Simulation summary

Si-terminated IrSi(011) slab (axes b < a < c) carrying adsorbed CCCCC by rev-vdW-DF2 => Bader charge on the adsorbate (net) -2.20 e, ΔΦ (after minus before adsorption) at one adsorbate per 1.57 nm² 0.05 eV, upper end of the adsorbate's harmonic vibrational spectrum 1856 cm⁻¹
trimethyl(pyrrolidino)silane adsorbed on TiN(111), with a full layer of NH in the places of the next N, associative (non-dissociative) adsorption at 1.08 nm⁻² by r2SCAN+rVV10 (remark: an idealized termination) => Bader charge on the adsorbate (net, positive for electron loss) -0.01 e, ΔWF on adsorption -0.03 eV
NH₂/m-ZrO₂(1̄11) adsorption system, fluorinated surface with 18.0 fluorine atoms/nm², associative (non-dissociative) adsorption at 0.75 nm⁻² by r2SCAN+rVV10 (remark: the surface is metastable, as it has a lower form) => Bader charge on the adsorbate (net, positive for electron loss) 0.09 e, adsorption-induced vacuum level shift -0.60 eV, adsorbate magnetic moment, Hirshfeld spin analysis, magnitude 0.92 μB
cyclo[CCCH(O)CHCH] adsorbed on Mo(321) by rev-vdW-DF2 => Bader charge on the adsorbate (net) -2.19 e, ΔΦ (after minus before adsorption) at one adsorbate per 1.11 nm² -0.23 eV, upper end of the adsorbate's harmonic vibrational spectrum 3060 cm⁻¹
CH3CH adsorbed on N-terminated ε-TaN(10-11) by rev-vdW-DF2 => Bader charge on the adsorbate (net) -0.80 e, ΔΦ (after minus before adsorption) at one adsorbate per 1.12 nm² -0.34 eV, upper end of the adsorbate's harmonic vibrational spectrum 3012 cm⁻¹
SiMe4 adsorbed on bare β-Ga2O3(010), associative (non-dissociative) adsorption at 0.73 nm⁻² by r2SCAN+rVV10 (remark: the surface is metastable, as it has a lower form) => Bader charge on the adsorbate (net, positive for electron loss) 0.12 e, adsorption-induced vacuum level shift -0.81 eV
CH₃NHCH₂(ads) on Ir(111) by rev-vdW-DF2 => Bader charge on the adsorbate (net) 0.06 e, ΔΦ (after minus before adsorption) at one adsorbate per 1.03 nm² -1.12 eV, upper end of the adsorbate's harmonic vibrational spectrum 3322 cm⁻¹
H₂ on hydroxylated h-La₂O₃(0001) (10.0 OH/nm²), associative (non-dissociative) adsorption at 0.83 nm⁻² by r2SCAN+rVV10 (remark: one of several forms of this termination; the surface is metastable, as it has a lower form) => Bader charge on the adsorbate (net, positive for electron loss) -0.01 e, adsorption-induced vacuum level shift 0.01 eV